wurtzite GaN (P63mc), interstitial O, net spin 1 μB at charge +1 and 0 μB at charge 0
functional: r2SCAN + one-dimensional multiphonon theory with HSE06 coupling
remark: the same atoms are lower as another defect; from an extrapolated curve; such values missed their lab check badly, and real capture can be far faster
direct nonradiative multiphonon hole capture cross section at T = 300 K, initial charge state 0: 5.2e-16 cm²

IGZO (InGaZnO₄) (No. 10), Oᵢ center, cation-ordered cell, M = 1 μB at charge +1, M = 0 μB at charge 0
functional: r2SCAN + one-dimensional multiphonon theory with HSE06 coupling
remark: one charge would lose its carrier to a band; from an extrapolated curve; other routes probably dominate; such values missed their lab check badly, and real capture can be far faster
electron trapping cross-section at 300 K, direct multiphonon mechanism, trap charge +1 before capture: 3.1e-20 cm²
direct nonradiative multiphonon hole capture cross section at T = 300 K, initial charge state 0: 2.6e-21 cm²

beta-silicon nitride (No. 176), Os_Si center, total spin moment of 1 μB in the -1 charge state and 0 μB in the -2 charge state, with a metastable structure in the -2 charge state
functional: HISS + one-dimensional multiphonon theory with HSE06 coupling
remark: one charge is never the lowest (negative U); a lower electronic state was found; depends on where the coupling is taken; such values missed their lab check badly, and real capture can be far faster
electron trapping cross-section at 300 K, direct multiphonon mechanism, trap charge -1 before capture: 9.3e-19 cm²

zinc-blende silicon carbide, Ni_Si center, total spin moment of 2 μB in the 0 charge state and 3 μB in the -1 charge state
functional: HSE06 + one-dimensional multiphonon theory
remark: from an extrapolated curve; other routes probably dominate; such values missed their lab check badly, and real capture can be far faster
direct nonradiative multiphonon hole capture cross section at T = 300 K, initial charge state -1: 2.3e-16 cm²
direct nonradiative multiphonon hole capture cross section at T = 150 K, initial charge state -1: 3.4e-16 cm²
direct nonradiative multiphonon hole capture cross section at T = 450 K, initial charge state -1: 2.5e-16 cm²
direct multiphonon rate coefficient for hole capture at T = 300 K into the defect with initial charge q = -1: 2e-09 cm³/s
thermal activation energy of σp near 300 K, hole capture by the defect in charge state -1: 0.00 eV

baddeleyite-type hafnium oxide, Li_Hf center, total spin moment of 0 μB in the -1 charge state and 1 μB in the -2 charge state, with a metastable structure in the -2 charge state
functional: DD-r2SCAN + one-dimensional multiphonon theory with HSE06 coupling
remark: one charge is never the lowest (negative U); the carrier changes its orbital on the way; one vibration describes it poorly; the host also self-traps holes; other routes probably dominate; such values missed their lab check badly, and real capture can be far faster
direct nonradiative multiphonon hole capture cross section at T = 300 K, initial charge state -2: 2.3e-19 cm²

bixbyite indium oxide, substitutional vanadium on the indium site, In site in a shell of 6 O, mean radius 2.19 Å, charge states +2 and +1 with net moments of 0 μB and 1 μB respectively
functional: r2SCAN + one-dimensional multiphonon theory with HSE06 coupling
remark: other routes probably dominate; such values missed their lab check badly, and real capture can be far faster
electron trapping cross-section at 300 K, direct multiphonon mechanism, trap charge +2 before capture: 4.8e-18 cm²

α-quartz SiO2 (P3221), Hf on Si's site next to interstitial H, net spin 0 μB at charge +1 and 1 μB at charge 0
functional: HSE06 + one-dimensional multiphonon theory
remark: one charge is never the lowest (negative U); from an extrapolated curve; near or past the s-wave limit, so it only shows fast capture; depends on where the coupling is taken; such values missed their lab check badly, and real capture can be far faster
electron trapping cross-section at 300 K, direct multiphonon mechanism, trap charge +1 before capture: 8.5e-13 cm²
electron trapping cross-section at 150 K, direct multiphonon mechanism, trap charge +1 before capture: 1.3e-12 cm²
electron trapping cross-section at 450 K, direct multiphonon mechanism, trap charge +1 before capture: 7.3e-13 cm²
electron trapping coefficient at 300 K via direct multiphonon emission, trap charge state +1 prior to capture: 1.4e-05 cm³/s
local Arrhenius activation energy of the electron-capture cross-section σn at about 300 K, trap charge +1 before capture: -0.01 eV

silicon (Si), Re_Si center, total spin moment of 2 μB in the +1 charge state and 1 μB in the 0 charge state
functional: r2SCAN + one-dimensional multiphonon theory with HSE06 coupling
remark: one charge would lose its carrier to a band; other routes probably dominate; such values missed their lab check badly, and real capture can be far faster
direct nonradiative multiphonon hole capture cross section at T = 300 K, initial charge state 0: 7.4e-24 cm²

zinc-blende Si₀.₅Ge₀.₅ (No. 216), Y_Si center, ordered alloy, total magnetic moment 0 μB for q = +1 and 1 μB for q = 0
functional: DD-r2SCAN + one-dimensional multiphonon theory with HSE06 coupling
remark: a lower electronic state was found; one vibration describes it poorly; the carrier changes its orbital on the way; such values missed their lab check badly, and real capture can be far faster
direct nonradiative multiphonon hole capture cross section at T = 300 K, initial charge state 0: 8.1e-16 cm²

hexagonal lanthanum oxide (No. 164), Mn_La center, total spin moment of 4 μB in the 0 charge state and 5 μB in the -1 charge state
functional: HSE06 + one-dimensional multiphonon theory
remark: a lower electronic state was found; the carrier changes its orbital on the way; one vibration describes it poorly; from an extrapolated curve; such values missed their lab check badly, and real capture can be far faster
electron trapping cross-section at 300 K, direct multiphonon mechanism, trap charge 0 before capture: 1.8e-16 cm²
electron trapping cross-section at 150 K, direct multiphonon mechanism, trap charge 0 before capture: 1.5e-16 cm²
electron trapping cross-section at 450 K, direct multiphonon mechanism, trap charge 0 before capture: 2.1e-16 cm²
electron trapping coefficient at 300 K via direct multiphonon emission, trap charge state 0 prior to capture: 2e-09 cm³/s
local Arrhenius activation energy of the electron-capture cross-section σn at about 300 K, trap charge 0 before capture: 0.01 eV

β-gallium oxide (No. 12), Nᵢ center, total spin moment of 2 μB in the +1 charge state and 1 μB in the 0 charge state, with a metastable structure in the +1 charge state
functional: HISS + one-dimensional multiphonon theory with HSE06 coupling
remark: other routes probably dominate; depends on where the coupling is taken; such values missed their lab check badly, and real capture can be far faster
electron trapping cross-section at 300 K, direct multiphonon mechanism, trap charge +1 before capture: 1.4e-16 cm²

sapphire (alumina), Cᵢ center, total spin moment of 0 μB in the +2 charge state and 1 μB in the +1 charge state, with a metastable structure in the +2 charge state
functional: DD-r2SCAN + one-dimensional multiphonon theory with HSE06 coupling
remark: the same atoms are lower as another defect; one charge is never the lowest (negative U); from an extrapolated curve; near or past the s-wave limit, so it only shows fast capture; such values missed their lab check badly, and real capture can be far faster
electron trapping cross-section at 300 K, direct multiphonon mechanism, trap charge +2 before capture: 4.4e-13 cm²

zinc oxide (ZnO), v_O-v_O associate, total spin moment of 0 μB in the +2 charge state and 1 μB in the +1 charge state
functional: DD-r2SCAN + one-dimensional multiphonon theory with HSE06 coupling
remark: one charge is never the lowest (negative U); from an extrapolated curve; such values missed their lab check badly, and real capture can be far faster
direct nonradiative multiphonon hole capture cross section at T = 300 K, initial charge state +1: 1.5e-24 cm²

germanium (Ge), N_Ge center, total spin moment of 1 μB in the 0 charge state and 0 μB in the -1 charge state, with a metastable structure in the 0 charge state
functional: r2SCAN + one-dimensional multiphonon theory with HSE06 coupling
remark: such values missed their lab check badly, and real capture can be far faster
direct nonradiative multiphonon hole capture cross section at T = 300 K, initial charge state -1: 4.1e-14 cm²